Computed values

1. Ru4TiV3 (space group No. 229): PBEsol formation enthalpy -0.34 eV/atom
2. BaCaCuAl (space group R3m): LDA (remark: doubtful: it includes the strain energy of another functional's geometry) formation enthalpy -0.10 eV/atom
3. InGaCdO4 (space group R3m), on the lattice of InGaZnO4: DD-RSH-CAM theoretical E_g 3.77 eV
4. RaAlO6I (space group P312): r2SCAN average volume per atom 14.9 Å3/atom